Formula; Symmetry; System; Functional; Remark; Result
β-Si₃N₄(0001) slab covered with 6.0 Cl/nm² and 6.0 NH/nm²; -; etch step (*N)2(*NH)SiCl + HF(g) + H2O(g) → (*N)2SiClF + *NH2 + H2O(g) (HF breaking the Si-N back bond (to *NH), with H2O as the proton's relay), 1.50 nm² surface cell; HSE06-D3(BJ)//r²SCAN+rVV10; one edge is a state of the slab's back; "theoretical gap of the thin slab with its surface states (before the step) 4.97 eV; highest occupied level of the slab (before the step, relative to vacuum) -7.06 eV; lowest unoccupied level of the slab (before the step, relative to vacuum) -2.09 eV"
a-GeO₂; -; reaction Ge-O + NH3 → Ge-NH2 + H-O of one molecule with one Ge-O bond, representative 1.76 Å Ge–O bond, attacked Ge with Ge–O distances 1.74, 1.75, 1.76, 1.77 Å, leaving O bonded to 2 Ge at 126° to the bond; r²SCAN+rVV10; "this method missed its lab check on reaction energies; a learned potential made the glass; other bonds change too; the attacked bond doesn't fully break"; "free energy of reaction (each gas at 1 bar, 25 °C) 0.58 eV; free energy of reaction (each gas at 1 bar, 400 °C) 1.24 eV; free energy of reaction (each gas at 1 bar, 900 °C) 2.08 eV"
OH-terminated m-HfO₂(001) (7.6 bridging OH nm⁻²); -; "Cl atom (bonded to Hf of the surface; accepting an H bond from O) of reacted AlCl3 (split into AlCl2 (on Hf and O) and Cl (on Hf)), at a coverage of 0.95/nm²"; r²SCAN on r²SCAN+rVV10 geometries; other products may be lower; "Bader charge of Cl (ground state) -0.70 e; Bader charge of Cl (with the core hole, counting its charge) 0.04 e; adsorbate's gain of Bader electrons with the core hole (which overstates the charge transfer) 0.23"
the reaction (CH3)2NNH2* → N(CH3)2* + NH2* on Ru(0001) precovered with 1.9 (Cp) per nm²; -; 1.59 nm² cell; harmonic transition-state theory on r²SCAN+rVV10//rev-vdW-DF2; "the same calculation in rev-vdW-DF2 missed its lab check on clean surfaces' barriers; may be too fast, as any rise to the separated fragments isn't counted"; "log10 of the forward rate constant in s⁻¹ (200 °C) 8.5; log10 of the forward rate constant in s⁻¹ (300 °C) 9.3; log10 of the forward rate constant in s⁻¹ (400 °C) 9.9"
amorphous In-Ga-Zn oxide (In:Ga:Zn = 4:1:1); -; O atom (neighbours Ga at 1.93 Å (which has 4 O), In at 2.11 Å (5 O), In at 2.13 Å (5 O), In at 2.24 Å (6 O)), defect-free, quenched sample 5, 1 eV broadening, energy scale calibrated to ZnO's measured peak; r²SCAN with a full core hole; "such values missed their lab check; a learned potential made the glass"; peak energy of the O K-edge absorption (5th of 5 peaks) 546.9 eV
amorphous In-Zn oxide (In:Zn = 5:1); -; O atom (bonded to 3 In and 1 Zn at 2.01 to 2.24 Å), defect-free, quenched sample 4; DFT (r2SCAN); "such values missed their lab check; a learned potential made the glass"; "quadrupole coupling C_Q of ¹⁷O 2.56 MHz; field-gradient asymmetry η 0.70"
Rh (rhodium); #225; 2D triangular Rh clusters (N = 10 atoms) adsorbed on the (111) facet, no reconstruction, monatomic height, on regular lattice sites, (6×6) surface cell, bounded by A-type (square microfacet) and B-type (triangular microfacet) steps, respectively; r²SCAN+rVV10 on rescaled PBEsol geometries; "not checked against measurements; run without spin, though the metal is nearly magnetic; includes the corners and the periodic images"; "energy of the A-step island minus the B-step island's 569 meV; energy of the A-step island minus the B-step island's (per atomic spacing of perimeter) 42.4 meV"
transition state in the aqueous cleavage of the Si-Si bond of SiH3-SiH3 (a cluster model of silicon) by HF; -; "1 further explicit water, etchant at 1 mol/L, direct path with no adduct; at this point: Si-F forms, Si-Si breaks and 2 H transfers"; B3LYP-D4/C-PCM; a structure keeps a stray imaginary mode; "Si-Si distance (bond to the leaving group) 2.575 Å; magnitude of the imaginary frequency 233 cm-1; Si-F distance (forming bond) 1.756 Å; angle between the forming bond and the bond to the leaving group 173 degrees"